Relaxed structures from a DFT study of B on Ge's site next to a vacancy of Si in SiGe (F-43m); an ordered alloy

They can include metastable forms, forms that only their symmetry keeps from distorting, and reference structures, such as a clean host or a free molecule. Many lattices were held, and may come from another functional. Learned potentials proposed many of the starting structures, and made any amorphous part.

A supercell with the defect (1 B, 31 Ge and 31 Si atoms, charge +1), relaxed in r2SCAN:
63
Lattice="-0.0001 0 -11.0936 11.0935 0 0.0001 0 -11.0935 0" pbc="T T T"
Ge 8.332 -8.308 -11.081
Ge 2.761 -2.785 -11.079
Ge 8.308 -2.761 -11.074
Ge 5.552 -0.005 -11.089
Si 1.399 -9.683 -9.716
Si 6.945 -9.701 -9.71
Si 4.135 -6.944 -9.715
Si 9.729 -6.911 -9.677
Si 1.365 -4.183 -9.675
Si 6.947 -4.172 -9.677
Si 4.155 -1.397 -9.709
Si 9.719 -1.401 -9.677
Ge 8.354 -11.059 -8.325
Ge 5.563 -8.298 -8.342
Ge 0.119 -8.217 -8.318
Ge 2.668 -5.667 -8.313
Ge 8.365 -5.532 -8.256
Ge 5.511 -2.808 -8.325
Ge 11.08 -2.817 -8.256
Ge 2.753 -0.016 -8.341
Si 4.2 -9.744 -7.005
Si 9.782 -9.617 -6.931
Si 6.938 -6.928 -6.938
Si 4.071 -4.234 -6.93
Si 1.382 -1.39 -6.937
Si 6.945 -1.398 -6.94
Si 9.811 -4.263 -6.753
Ge 8.376 -8.247 -5.553
Ge 5.549 -5.535 -5.562
Ge 2.7 -2.828 -5.552
Ge 11.084 -0.001 -5.562
Ge 8.326 -2.778 -5.53
Ge 5.57 -0.023 -5.524
Ge 3.012 -8.557 -5.333
B 10.777 -5.23 -5.245
Si 9.816 -6.749 -4.292
Si 1.203 -4.269 -4.292
Si 6.973 -9.676 -4.181
Si 6.919 -4.144 -4.155
Si 4.13 -1.426 -4.181
Si 9.693 -1.37 -4.155
Si 1.323 -9.716 -4.128
Si 4.17 -6.866 -4.129
Ge 8.315 -11.077 -2.765
Ge 5.567 -8.34 -2.774
Ge 11.064 -8.229 -2.808
Ge 2.683 -5.516 -2.807
Ge 8.328 -5.519 -2.788
Ge 5.53 -2.768 -2.765
Ge 11.064 -2.783 -2.789
Ge 2.792 -0.022 -2.771
Si 4.172 -9.719 -1.399
Si 9.707 -9.666 -1.405
Si 1.379 -6.925 -1.378
Si 6.943 -6.926 -1.392
Si 4.12 -4.159 -1.404
Si 9.688 -4.142 -1.379
Si 1.379 -1.399 -1.392
Si 6.931 -1.384 -1.383
Ge 11.076 -11.088 -0.007
Ge 2.787 -8.333 -0.034
Ge 5.541 -5.53 -0.007
Ge 11.078 -5.53 -0.004

A supercell with the defect (1 B, 31 Ge and 31 Si atoms, charge +1), relaxed in HSE06:
63
Lattice="-0.0001 0 -11.0936 11.0935 0 0.0001 0 -11.0935 0" pbc="T T T"
Ge 8.335 -8.307 -11.079
Ge 2.761 -2.789 -11.078
Ge 8.307 -2.76 -11.072
Ge 5.553 -0.006 -11.087
Si 1.406 -9.684 -9.721
Si 6.946 -9.702 -9.711
Si 4.137 -6.951 -9.72
Si 9.727 -6.904 -9.681
Si 1.358 -4.181 -9.679
Si 6.945 -4.171 -9.677
Si 4.155 -1.399 -9.711
Si 9.717 -1.399 -9.677
Ge 8.358 -11.055 -8.321
Ge 5.566 -8.3 -8.342
Ge 0.127 -8.21 -8.327
Ge 2.66 -5.676 -8.323
Ge 8.365 -5.53 -8.254
Ge 5.507 -2.812 -8.321
Ge 11.078 -2.817 -8.254
Ge 2.754 -0.019 -8.342
Si 4.203 -9.748 -7.011
Si 9.789 -9.609 -6.93
Si 6.938 -6.927 -6.938
Si 4.063 -4.242 -6.929
Si 1.381 -1.39 -6.938
Si 6.943 -1.397 -6.941
Si 9.805 -4.257 -6.753
Ge 8.378 -8.243 -5.551
Ge 5.549 -5.537 -5.562
Ge 2.697 -2.83 -5.551
Ge 11.085 -0.001 -5.562
Ge 8.324 -2.776 -5.528
Ge 5.569 -0.022 -5.524
Ge 3.023 -8.568 -5.326
B 10.772 -5.224 -5.239
Si 9.812 -6.748 -4.286
Si 1.202 -4.265 -4.286
Si 6.974 -9.675 -4.182
Si 6.915 -4.143 -4.156
Si 4.129 -1.426 -4.182
Si 9.691 -1.367 -4.156
Si 1.324 -9.721 -4.125
Si 4.175 -6.869 -4.125
Ge 8.315 -11.076 -2.765
Ge 5.571 -8.34 -2.771
Ge 11.066 -8.229 -2.807
Ge 2.683 -5.519 -2.807
Ge 8.325 -5.517 -2.787
Ge 5.529 -2.768 -2.764
Ge 11.063 -2.779 -2.787
Ge 2.792 -0.025 -2.77
Si 4.175 -9.722 -1.401
Si 9.707 -9.666 -1.407
Si 1.379 -6.925 -1.379
Si 6.945 -6.927 -1.39
Si 4.12 -4.16 -1.406
Si 9.684 -4.137 -1.381
Si 1.38 -1.399 -1.39
Si 6.93 -1.383 -1.384
Ge 11.077 -11.088 -0.006
Ge 2.789 -8.335 -0.039
Ge 5.541 -5.531 -0.005
Ge 11.076 -5.528 -0.009

A supercell with the defect (1 B, 31 Ge and 31 Si atoms, charge +1), relaxed in PBEsol:
63
Lattice="-0.0001 0 -11.0936 11.0935 0 0.0001 0 -11.0935 0" pbc="T T T"
Ge 8.328 -8.308 -11.08
Ge 2.761 -2.783 -11.076
Ge 8.308 -2.762 -11.074
Ge 5.551 -0.004 -11.091
Si 1.397 -9.679 -9.716
Si 6.943 -9.702 -9.708
Si 4.131 -6.943 -9.715
Si 9.729 -6.914 -9.675
Si 1.368 -4.184 -9.671
Si 6.949 -4.176 -9.676
Si 4.156 -1.395 -9.707
Si 9.722 -1.403 -9.676
Ge 8.356 -11.058 -8.325
Ge 5.56 -8.298 -8.342
Ge 0.137 -8.197 -8.306
Ge 2.649 -5.687 -8.301
Ge 8.368 -5.531 -8.251
Ge 5.509 -2.811 -8.326
Ge 11.079 -2.82 -8.251
Ge 2.752 -0.012 -8.341
Si 4.203 -9.746 -7.002
Si 9.788 -9.611 -6.937
Si 6.938 -6.928 -6.938
Si 4.064 -4.241 -6.936
Si 1.383 -1.389 -6.937
Si 6.947 -1.401 -6.941
Si 9.82 -4.27 -6.744
Ge 8.38 -8.245 -5.554
Ge 5.55 -5.532 -5.565
Ge 2.699 -2.832 -5.553
Ge 11.083 0.001 -5.564
Ge 8.33 -2.781 -5.532
Ge 5.574 -0.027 -5.525
Ge 3.018 -8.559 -5.325
B 10.783 -5.235 -5.248
Si 9.822 -6.744 -4.301
Si 1.199 -4.274 -4.3
Si 6.974 -9.676 -4.186
Si 6.922 -4.146 -4.155
Si 4.13 -1.427 -4.184
Si 9.695 -1.371 -4.156
Si 1.318 -9.713 -4.125
Si 4.167 -6.856 -4.127
Ge 8.314 -11.077 -2.766
Ge 5.562 -8.341 -2.781
Ge 11.058 -8.225 -2.808
Ge 2.678 -5.508 -2.805
Ge 8.33 -5.524 -2.79
Ge 5.531 -2.768 -2.766
Ge 11.068 -2.785 -2.79
Ge 2.793 -0.021 -2.775
Si 4.172 -9.719 -1.402
Si 9.706 -9.664 -1.405
Si 1.376 -6.923 -1.376
Si 6.94 -6.928 -1.395
Si 4.118 -4.158 -1.403
Si 9.689 -4.144 -1.382
Si 1.381 -1.397 -1.392
Si 6.932 -1.385 -1.383
Ge 11.074 -11.087 -0.007
Ge 2.787 -8.334 -0.037
Ge 5.539 -5.529 -0.007
Ge 11.077 -5.529 -0.001

A supercell with the defect (1 B, 31 Ge and 31 Si atoms, charge +1), relaxed in RPBE:
63
Lattice="-0.0001 0 -11.0936 11.0935 0 0.0001 0 -11.0935 0" pbc="T T T"
Ge 8.34 -8.308 -11.074
Ge 2.761 -2.794 -11.07
Ge 8.308 -2.761 -11.073
Ge 5.553 -0.006 -11.09
Si 1.392 -9.664 -9.708
Si 6.947 -9.702 -9.709
Si 4.117 -6.938 -9.707
Si 9.746 -6.918 -9.662
Si 1.372 -4.2 -9.659
Si 6.949 -4.177 -9.674
Si 4.156 -1.398 -9.708
Si 9.723 -1.402 -9.674
Ge 8.365 -11.05 -8.322
Ge 5.56 -8.295 -8.35
Ge 0.191 -8.147 -8.265
Ge 2.599 -5.74 -8.261
Ge 8.372 -5.533 -8.253
Ge 5.501 -2.82 -8.322
Ge 11.081 -2.824 -8.252
Ge 2.748 -0.012 -8.349
Si 4.196 -9.741 -7.014
Si 9.805 -9.594 -6.939
Si 6.937 -6.929 -6.94
Si 4.047 -4.257 -6.938
Si 1.383 -1.389 -6.939
Si 6.945 -1.399 -6.943
Si 9.824 -4.276 -6.747
Ge 11.083 -11.091 -5.567
Ge 8.383 -8.244 -5.556
Ge 5.547 -5.533 -5.568
Ge 2.698 -2.834 -5.555
Ge 8.331 -2.782 -5.534
Ge 5.568 -0.021 -5.529
Ge 2.993 -8.535 -5.358
B 10.791 -5.242 -5.255
Si 9.825 -6.744 -4.303
Si 1.199 -4.277 -4.303
Si 6.976 -9.675 -4.189
Si 6.92 -4.146 -4.157
Si 4.129 -1.428 -4.188
Si 9.696 -1.37 -4.157
Si 1.319 -9.709 -4.132
Si 4.164 -6.859 -4.133
Ge 8.314 -11.077 -2.768
Ge 5.565 -8.339 -2.782
Ge 11.06 -8.223 -2.811
Ge 2.677 -5.511 -2.809
Ge 8.329 -5.524 -2.79
Ge 5.53 -2.767 -2.768
Ge 11.069 -2.783 -2.79
Ge 2.791 -0.022 -2.778
Si 4.175 -9.722 -1.405
Si 9.709 -9.665 -1.408
Si 1.378 -6.924 -1.377
Si 6.942 -6.93 -1.388
Si 4.119 -4.161 -1.406
Si 9.688 -4.143 -1.381
Si 1.382 -1.397 -1.386
Si 6.933 -1.385 -1.384
Ge 11.075 -11.081 -0.002
Ge 2.79 -8.336 -0.039
Ge 5.534 -5.529 -0.001
Ge 11.078 -5.529 -0.001
